Calculated properties

Crystal & Space group & System & Theory & Remark & Result \\
\hline
PdSe₂ & - & film, in (11-20) orientation,, roughly 8 Å in thickness, outermost Pd sites occupied by Sn & SOGGA & - & calculated band gap 0.00 eV \\
KGdPdO3 & C2/m & (100) surface, 6.3 Å film & HSEsol & - & magnetic moment 1.17 μB/atom \\
Mo₃Ag & #65 & neutral Ag-site vacancy (VAg), 36 atoms per supercell & HSE06 & - & density of states within about 0.4 eV of the Fermi level 0.538 states/eV per atom \\
D022 TaAl₃ & - & substitutional Pd impurity at the Ta site (PdTa), on 1 of 9 sublattice sites & WC & doubtful: it includes the strain energy of another functional's geometry & substitution energy 0.09 eV \\
NiWO₄ (001) surface & #14 & 5.0 Å slab & HSE06 & - & ionization potential 8.06 eV \\
Y5RuIr4 & P4/mmm & - & MACE-MPA-0 (machine-learned potential) & - & shear modulus (Hill average) 44.67 GPa; Young's modulus (Hill average) 120.0 GPa; elastic constant C11 173.6 GPa; elastic constant C12 104.0 GPa; elastic constant C13 103.5 GPa; elastic constant C33 179.2 GPa \\
Rb₂TiF₅ (100) surface & #71 & 10.0 Å slab & r2SCAN+D3(BJ) & - & largest spin moment on one atom 0.772 μB \\
PbCdSnTe3 & Imm2 & (010) surface, 6.3 Å film & HSE06 & - & ionization potential 4.53 eV \\
V₃Cu (010) surface & #65 & 7.8 Å slab & PBEsol & - & surface energy 2.51 J/m2 \\
Pb2CdSeTe2 & P3m1 & - & r2SCAN & - & lattice constant a 4.426 Å; lattice constant c 10.83 Å \\
YAuAgIn & F-43m & (110) surface, 9.7 Å film & r2SCAN & - & mean distance to the nearest neighbour 2.884 Å; distance between the film's outermost nuclei 8.605 Å; shortest distance between two atoms 2.843 Å \\
SnGe₄Se₄Te (11-20) surface & #160 & 6.0 Å slab & r2SCAN & - & electron affinity 4.26 eV \\
Hf₂Ir & #139 & - & MVS & - & density of states within about 0.2 eV of the Fermi level 0.373 states/eV per atom; mean Fermi velocity 5.457 10⁵ m/s \\
MgCdS₂ (010) surface & #33 & 12.2 Å slab & r2SCAN & - & calculated band gap 3.00 eV \\
PdNi5Se8 & I-4m2 & neutral Pd-on-Ni antisite (6-fold site), 28-atom cell & HSE12 & - & density of states within about 0.4 eV of the Fermi level 0.363 states/eV per atom \\
Ga₂AlAsSe₃ & #8 & - & PET-OMAD-S (machine-learned potential) & - & bulk modulus 38 GPa \\
HfGeO4 & I41/a & Au substituting for Ge, 1 in 4 & HSE06 & - & calculated widest gap near the Fermi level 2.114 eV; calculated gap between filled and empty levels 2.114 eV; net spin moment of the cell 1 μB; largest spin moment on one atom 0.415 μB \\
Ba₂Mg₃AlGe₄ & #115 & - & PBEsol & - & density of states within about 0.4 eV of the Fermi level 0.196 states/eV per atom \\
LaPd₂Sn₂ (110) surface & #12 & 13.0 Å slab & r2SCAN & - & calculated band gap 0.00 eV \\
Sc₅RhAu₄ & #123 & - & PET-OMat-S (machine-learned potential) & - & bulk modulus 109 GPa \\
Ta₄Al₅ & #139 & neutral Ta-site vacancy (VTa), 27-atom supercell, Ta-rich conditions & PET-OMat-S (machine-learned potential) & - & formation energy 1.90 eV \\
TiCu2 & P6/mmm & (10-10) surface, 3.6 Å film & PBEsol & - & density of states within about 0.2 eV of the Fermi level 1.344 states/eV per atom \\
V₅Mo₃ & #123 & substitutional W impurity at the Mo site (W_Mo) (site 2 of 2), on 1 of 12 sublattice sites & r2SCAN & - & substitution energy 0.12 eV \\
ScSbSeTe₂ & #12 & - & r2SCAN+D3(BJ) & - & lattice constant a 7.074 Å; lattice constant b 4.084 Å; lattice constant c 20.31 Å \\